{"compound": "OH-terminated amorphous WO3 (4.1 groups/nm², a model for natively oxidized W) compared to OH-terminated amorphous HfO2 (6.7 groups/nm²)", "system": "initial uptake of MoO2Cl2 after the inhibitor acetylacetone (enol) (100 Pa; a layer with a one-molecule gap in each cell wherever it stays), precursor at 10 Pa", "method": "transition-state theory on optB88-vdW//r²SCAN+rVV10 (no better than guessing on published processes)", "remark": "r2SCAN+rVV10 missed its lab check on sticking probabilities; first steps on ideal surfaces, not a film's selectivity; one patch of a glass that a learned potential made; the limits are for a further step that takes 1 s or no time; this approach missed its lab check on selectivity; uptake on HfO2 is rough; uptake on oxidised W is rough", "lower limit of log10 of the uptake rate on oxidised W over that on HfO2 (250 °C)": -2.4, "upper limit of log10 of the uptake rate on oxidised W over that on HfO2 (250 °C)": -0.6}